Computed values

Zn2Al2S5 [P2_1, #4]
functional: r²SCAN
formation energy: -1.1 eV per atom

V5Ni4Pt [P4/mmm, #123]
functional: r²SCAN
bulk modulus: 206 GPa